With LDA, we obtain for Sc- and F-doped o-HfO2 (Pca2₁), Sc on 12.5% of cation sites and F on 6.25% of anion sites (stress-free, one SQS (Hf28Sc4O60F4), homogeneous switching, polar layers become spacers and spacers become polar) (remark: the same calculation in r2SCAN+rVV10 missed its lab check; another path to the same state is lower; real films switch at far lower fields) an ideal coercive field from the steepest point of the switching energy profile, forward of 23.8 MV/cm and an intrinsic coercive field for backward switching, from the steepest slope of the energy path of 13.6 MV/cm.
Calculations on the vacancy paired with substitutional zirconium in hcp Ti (in the lowest-lying minimum on its diffusion path) with RPBE (remark: a rival form or path lies close; the same calculation in PBEsol missed its lab check) yield a lowest principal elastic dipole moment (positive sign: defect expands the lattice) of -3.0 eV, an intermediate principal elastic dipole component (sign convention: positive = expansive) of -0.3 eV and a largest eigenvalue of the defect force-dipole tensor (positive when the defect expands the lattice) of 1.3 eV.
Calculations on one Li atom adsorbed on 4% biaxially tensile-strained free-standing pristine monolayer 1H-WSe2 (TS for passing through the sheet) with r2SCAN+rVV10 yield a sheet distortion energy (E_dist) of 1.91 eV.
With ωB97M-V//r2SCAN+rVV10, we obtain for the reaction Ni* + TMEDA(g) → Ni(TMEDA)* (TMEDA = tetramethylethylenediamine) at the added Ni atom (originally bonded to 4 Cl) on (10-14) surface of NiCl2 with one extra NiCl2 unit (simulation cell with a 1.44 nm² cross-section parallel to the surface) (remark: not checked against measurements) a reaction energy of the ligand's uptake of -2.59 eV.
With ωB97M-V//ωB97X-D3(BJ), we obtain for the gas-phase dissociation NbCl4(SMe)⁺ → NbCl4⁺ + SMe (remark: not checked against measurements) an E_diss at 0 K of 1.02 eV.
With transition-state theory on r2SCAN+rVV10, we obtain for bis(ethylcyclopentadienyl)ruthenium adsorbed on a full inhibitor layer of aniline (bound by aniline → C6H6N* + ½ H2; 4.5 per nm²), less one molecule per cell, on clean TiN(100) surface (10 Pa gas pressure, 1.78 nm² cell) (remark: not checked against measurements; its electronic state is in doubt; with estimated vibrations) a log10 of the equilibrium fractional coverage by the intact molecule at 250 °C, ignoring reactions of -7.0.
Calculations on a substitutional silver impurity at the molybdenum site in 2H-MoS2 (space group P63/mmc, No. 194) with r2SCAN+rVV10 with HSE06 band edges (remark: such peaks were too low in GaN) yield a vertical emission energy for radiative electron capture by the 0 state of 0.81 eV.
Calculations on the aqueous equilibrium C4H16N3³⁺ ⇌ C4H15N3²⁺ + H⁺ (ligand, in any protonation state: diethylenetriamine) with ωB97M-V/SMD//B3LYP-D4 with 12 explicit outer waters (remark: the method's mean absolute error on like measurements is 1.1 log units) yield a pKa (25 °C) of 5.6 and a standard reaction free energy ΔG° at 25 °C of 32.0 kJ/mol.
With r2SCAN+rVV10 with HSE06 band edges, we obtain for Gd on Sn's site in alpha-SnO (space group P4/nmm) (remark: a further charge may be stable; this method missed its lab check) a highest stable charge q of 1 e and a lowest stable charge state of 0.00 e.
With RPBE//rev-vdW-DF2, we obtain for IrCp(CO)2 adsorbed on Al/Ir-terminated IrAl(110) (remark: the same calculation in rev-vdW-DF2 missed its lab check on binding energies) a ΔG_ads (harmonic approximation, 200 °C, 10 Pa) of 0.24 eV, a ΔG_ads (harmonic approximation, 300 °C, 10 Pa) of 0.54 eV and a ΔG_ads (harmonic approximation, 400 °C, 10 Pa) of 0.84 eV.
Calculations on the reaction O-H* + MoCl5 → O-MoCl4* + HCl at a full inhibitor layer of (dimethylamino)trimethylsilane (bound by SiMe3(NMe2) + H* → SiC3H9* + C2H7N; 2.8 per nm²), less one molecule per cell, on a-SiO2 with a surface OH coverage of 4.1 per nm² (10 Pa gas pressure, 1.45 nm² cell) with transition-state theory on optB88-vdW//r2SCAN+rVV10 (remark: not checked against measurements; one patch of a glass that a learned potential made; the slab has a lower form; with estimated vibrations) yield an Arrhenius Ea of the reaction from the adsorbed state at 400 °C of 0.84 eV, a log10[k(400 °C)/s⁻¹] for the adsorbed precursor state reacting of 5.8 and a log10 of the reaction probability per surface collision at 400 °C of -5.4.
Calculations on PtCl(CO)2(ads) → PtCl(CO)(ads) + CO(ads) on PtSi(011) with Si termination, axes b < a < c with harmonic transition-state theory on r2SCAN+rVV10//rev-vdW-DF2 (remark: the same calculation in rev-vdW-DF2 missed its lab check on barriers; a bond is so stretched that an adsorbate may be little more than its pieces; the barrier may be too low, as DFT didn't follow the whole path) yield a log10 k_fwd (s⁻¹) at 200 °C of 7.7, a log10 k_fwd (s⁻¹) at 300 °C of 8.7 and a log10 k_fwd (s⁻¹) at 400 °C of 9.4.
Calculations on the reaction CH3CH2O* → CH3CHO* + H* on Ir(111) with RPBE//rev-vdW-DF2 (remark: not checked against measurements) yield a surface reaction energy ΔE, each adsorbate in its own cell of -0.20 eV.
Calculations on breakdown of CH3OH* into CH3* and OH* on an Mo(110) surface carrying a preadsorbed F layer of 7.1 atoms per nm² (1.12 nm² of surface per periodic cell) with r2SCAN+rVV10//rev-vdW-DF2 (remark: the same calculation in rev-vdW-DF2 missed its lab check on clean surfaces' barriers; the barrier may be too high, as the path starts above the reactants' lowest state; the layer rearranges into a higher form than its reference, and a lower one may exist) yield an activation barrier relative to the adsorbed reactant of 1.34 eV, an ETS relative to the gas-phase reactant of 0.23 eV and a difference in gas-referenced transition-state energy between the covered and clean surfaces (covered − clean) of 0.04 eV.
Calculations on [SiF2(OH)2](aq) (T-4 geometry, singlet spin state) with ωB97M-V/SMD//B3LYP-D4 with no outer waters yield a HOMO energy of -12.434 eV, a lowest unoccupied molecular orbital (LUMO) energy (state may be diffuse) of 0.574 eV, an implicit-solvent free energy of solvation of -36.4 kJ/mol and a molecular electric dipole moment of 0.38 D.
With r2SCAN, we obtain for an O atom (bonded to 3 In; 3.57 Å from the defect) at an O vacancy holding two H (charge +2; as one H on metal and a hydroxyl; the missing O was bonded to 2 In, 1 Ga and 1 Zn; nearest metals Ga at 1.9 Å, Zn at 2.4 Å, In at 2.7 Å, In at 3.0 Å and In at 3.7 Å) in amorphous In-Ga-Zn-O (In:Ga:Zn = 3:2:1) (remark: such values missed their lab check; a learned potential made the glass) an electric quadrupole coupling constant C_Q of the O-17 nucleus of 4.46 MHz and an EFG asymmetry parameter η of 0.27.